Crystal & Space group & Case & Theory & Remark & Result & expt. \\
\hline
CsMgBi & P4/nmm, no. 129 & - & revTPSS & - & volume 38.9 Å³ per atom & - \\
NiAl$_{3}$ (nickel trialuminide) & R-3m, no. 166 & ε$_{biax}$ = -0.75% in the (0001) plane & PBEsol & - & density of states within about 0.2 eV of the Fermi level 0.311 states/eV per atom; mean Fermi velocity 7.190 10⁵ m/s; energy relative to the unstrained cell 0.941 meV/atom; mean in-plane stress, positive in tension -1.432 GPa & - \\
Zr2CoRuNi2Si4 & C222 & - & PBE & - & density of states within about 0.2 eV of the Fermi level 0.501 states/eV per atom; spin polarisation near the Fermi level -10.08 %; largest spin moment on one atom 0.498 μB & - \\
SnGeBi$_{4}$Se$_{4}$Te$_{4}$ & - & freestanding sheet & PBE & doubtful & electron affinity 4.71 eV & - \\
LaYO$_{3}$ (lanthanum yttriate) & P3m1, no. 156 & ε$_{biax}$ = -1.5% in the (10-10) plane & SevenNet-l3i5+D3(BJ) (machine-learned potential) & - & energy relative to the unstrained cell 1.538 meV/atom; mean in-plane stress, positive in tension -1.143 GPa & - \\
NbW$_{2}$CN$_{2}$ & P3m1, no. 156 & - & rSCAN & - & calculated band gap 0.00 eV & - \\
SnWO$_{5}$ & Pmn2$_{1}$, no. 31 & uniaxial strain ε = -3.6% along [001] & PET-OMat-S (machine-learned potential) & - & volume 14.3 Å³ per atom & - \\
VNbCSi & R3m & - & r2SCAN & - & density of states within about 0.2 eV of the Fermi level 0.892 states/eV per atom; mean Fermi velocity 3.548 10⁵ m/s & - \\
Si8C7Ge & P3m1 & - & rev-vdW-DF2 & - & volume 11.9 Å³ per atom & - \\
InGa$_{3}$O$_{6}$ & R-3, no. 148 & - & r2SCAN+D3(BJ)-ATM & - & volume 10.3 Å³ per atom & - \\
YPdZnAl & F-43m, no. 216 & - & PBE & - & bulk modulus 93 GPa & - \\
InVNAs & P3m1, no. 156 & - & r2SCAN & - & net magnetic moment 0.29 μB per atom & - \\
LiSbS$_{3}$ & R3c, no. 161 & - & PBEsol & - & hole mass (harmonic mean over directions) 0.833 m_e & - \\
Zr$_{3}$GeO$_{8}$ & C2/m, no. 12 & - & MACE-MPA-0 (machine-learned potential) & - & bulk modulus 182 GPa & - \\
Ag$_{2}$YInS$_{4}$ & I-4, no. 82 & - & revPBE & - & volume 27.0 Å³ per atom & - \\
GeTiO4 & P63 & on the lattice of GeSiO4 & HSE06 & - & calculated smallest direct gap 6.431 eV & - \\
SiO$_{2}$ (silicon(IV) oxide) & P1, no. 1 & +1% biaxial strain in (001), no Poisson relaxation & PBEsol & - & mean electron effective mass 0.58 electron masses & SiO2 (amorphous): electron mass = 0.5 m_e (film, tunnelling effective mass, thermally grown thin oxide, Fowler-Nordheim tunnelling) \\
CaSe$_{2}$ & I4/mmm, no. 139 & - & PBE & doubtful: the gap is so narrow that the bands may be inverted & hole mass (harmonic mean over directions) 0.625 m_e & - \\
HfTaMoC$_{3}$ & C2/c, no. 15 & uniaxial [010] strain of +2%, laterally clamped & PBE & - & density of states within about 0.4 eV of the Fermi level 0.410 states/eV per atom; energy relative to the unstrained cell 7.192 meV/atom; uniaxial stress, positive in tension 9.849 GPa & - \\
cubic perovskite calcium metastannate & - & - & PBEsol0 & - & calculated smallest direct gap 4.688 eV & - \\
In$_{2}$Ga$_{2}$N$_{3}$Sb & P3m1, no. 156 & - & r2SCAN+rVV10 & - & volume 17.0 Å³ per atom & - \\
CdHgSeTe & P3m1, no. 156 & - & PBEsol & - & lattice constant a 4.460 Å; lattice constant c 7.290 Å; density 6.871 g/cm³; mean distance to the nearest neighbour 2.683 Å & - \\
cubic perovskite gadolinium orthoaluminate & - & - & PBEsol & - & largest spin moment on one atom 6.903 μB & GdAlO3 (Pnma): ordered moment = 6.1 μB (for Gd, below 0.83 of the Néel temperature, neutron diffraction) \\
YIn$_{4}$N$_{5}$ & I4/m, no. 87 & ε$_{biax}$ = -1.5% in the (001) plane & LDA & - & calculated band gap 0.70 eV & - \\
La$_{2}$Ti$_{2}$O$_{5}$Se & P4/mmm, no. 123 & - & SevenNet-l3i5 (machine-learned potential) & - & formation energy -2.81 eV per atom & - \\
LiIn$_{2}$ & P-3m1, no. 164 & - & PET-OMAD-S (machine-learned potential) & - & volume 22.1 Å³ per atom & - \\
MnFeNi & P3m1, no. 156 & - & PET-OMat-S (machine-learned potential) & - & volume 10.7 Å³ per atom & - \\
Na$_{4}$TiP$_{2}$O$_{9}$ & Cmme, no. 67 & - & r2SCAN & - & volume 12.9 Å³ per atom & - \\
MnAl & Pm-3m & - & PBE & not the ground state & net magnetic moment 0.00 μB per atom & - \\
GaTaO$_{4}$ (gallium orthotantalate) & Cmc2$_{1}$, no. 36 & - & PBE & - & mean electron effective mass 0.67 electron masses & - \\
InGaP$_{2}$ & P3m1, no. 156 & ε$_{biax}$ = -1.5% in the (0001) plane & GW (G₀W₀@PBE) & - & calculated band gap 1.57 eV & InGaP2 (phase not stated): band gap = 1.83 eV (p-type) \\
wurtzite aluminum monophosphide & - & - & WC & - & shear modulus (Hill average) 44.09 GPa; Young's modulus (Hill average) 113.2 GPa; elastic constant C11 152.5 GPa; elastic constant C12 61.64 GPa; elastic constant C13 46.33 GPa & - \\